Task: estimate the HSE06 result for a substitutional Be impurity at the Ga site (Be_Ga) in wurtzite gallium nitride [#186] (charge 0, spin 1/2, about C3v symmetry, nucleus: Ga with 4 N at 1.93 to 1.95 Å, 1.94 Å from the atom with the most spin, mean of 3 alike).
Answer: quadrupole coupling eQVzz/h of ⁶⁹Ga 14.0 MHz, field-gradient asymmetry η 0.20, net spin on the atom (in its Voronoi cell) -0.005 electrons, net s spin on the atom (in its PAW sphere) -0.005 electrons, net p spin on the atom (in its PAW sphere) -0.011 electrons and net d spin on the atom (in its PAW sphere) 0.009 electrons